First-principles data

| Crystal | Space group | Functional | Result |
|---|---|---|---|
| MgMn2WO6 | P21/c | r²SCAN+U | elastic tensor component C44 80.7 GPa; elastic tensor component C55 82.2 GPa; elastic tensor component C66 74.3 GPa; elastic tensor component C15 0.9 GPa; elastic tensor component C25 2.7 GPa; elastic tensor component C35 -4.3 GPa |
| CoInSn | Fddd | r²SCAN | elastic tensor component C11 133 GPa; elastic tensor component C12 40.5 GPa; elastic tensor component C13 35.5 GPa; elastic tensor component C22 124 GPa; elastic tensor component C23 39.9 GPa; elastic tensor component C33 168 GPa |
| BaMg4Si3 | P4/mmm | r²SCAN | elastic tensor component C11 120 GPa; elastic tensor component C12 21.9 GPa; elastic tensor component C13 26.4 GPa; elastic tensor component C33 109 GPa; elastic tensor component C44 51.2 GPa; elastic tensor component C66 46.2 GPa |
| C17H11LaO11 | P-1 | r²SCAN+rVV10 | elastic tensor component C44 14.4 GPa; elastic tensor component C55 26.1 GPa; elastic tensor component C66 17.1 GPa; elastic tensor component C14 -1.5 GPa; elastic tensor component C15 -5.8 GPa; elastic tensor component C16 9.0 GPa |
| Hf2O(AsO4)2 | C2/m | r²SCAN | elastic tensor component C44 22.6 GPa; elastic tensor component C55 55.0 GPa; elastic tensor component C66 31.9 GPa; elastic tensor component C15 -18.1 GPa; elastic tensor component C25 10.0 GPa; elastic tensor component C35 -35.2 GPa |
| C7H10CoN2O11 | P-1 | r²SCAN+U+rVV10 | elastic tensor component C24 -7.2 GPa; elastic tensor component C25 -3.4 GPa; elastic tensor component C26 10.6 GPa; elastic tensor component C34 -0.4 GPa; elastic tensor component C35 -0.8 GPa; elastic tensor component C36 3.4 GPa |
| VCrC | P21/c | r²SCAN | elastic tensor component C46 5.4 GPa |
| C10H8Br2N2Pb | C2/c | r²SCAN+rVV10 | elastic tensor component C46 0.8 GPa |
| MgVBO4 | Cmcm | r²SCAN+U | elastic tensor component C44 148 GPa; elastic tensor component C55 76.5 GPa; elastic tensor component C66 31.8 GPa |
| Ca2Ru2Si2C | C2/m | r²SCAN | elastic tensor component C11 141 GPa; elastic tensor component C12 58.8 GPa; elastic tensor component C13 51.8 GPa; elastic tensor component C22 192 GPa; elastic tensor component C23 65.6 GPa; elastic tensor component C33 204 GPa |
| Zr2Ni6Cu | C2/m | r²SCAN | elastic tensor component C44 69.4 GPa; elastic tensor component C55 64.9 GPa; elastic tensor component C66 79.0 GPa; elastic tensor component C15 -13.3 GPa; elastic tensor component C25 27.1 GPa; elastic tensor component C35 -6.2 GPa |
| Nb2MoSb | Ama2 | r²SCAN | elastic tensor component C11 352 GPa; elastic tensor component C12 118 GPa; elastic tensor component C13 117 GPa; elastic tensor component C22 332 GPa; elastic tensor component C23 155 GPa; elastic tensor component C33 336 GPa |
| CuCoF6 | C2/m | r²SCAN+U+rVV10 | elastic tensor component C11 221 GPa; elastic tensor component C12 12.5 GPa; elastic tensor component C13 113 GPa; elastic tensor component C22 45.0 GPa; elastic tensor component C23 15.4 GPa; elastic tensor component C33 190 GPa |
| TiAsTe | Immm | r²SCAN | elastic tensor component C11 163 GPa; elastic tensor component C12 26.1 GPa; elastic tensor component C13 65.9 GPa; elastic tensor component C22 191 GPa; elastic tensor component C23 36.5 GPa; elastic tensor component C33 171 GPa |
| AgMoF6 | P-1 | r²SCAN+U | elastic tensor component C44 9.6 GPa; elastic tensor component C55 9.1 GPa; elastic tensor component C66 5.2 GPa; elastic tensor component C14 -4.9 GPa; elastic tensor component C15 5.7 GPa; elastic tensor component C16 -1.0 GPa |
| HgZnSe2 | Cm | r²SCAN+rVV10 | elastic tensor component C11 97.4 GPa; elastic tensor component C12 37.0 GPa; elastic tensor component C13 45.6 GPa; elastic tensor component C22 88.8 GPa; elastic tensor component C23 49.5 GPa; elastic tensor component C33 88.5 GPa |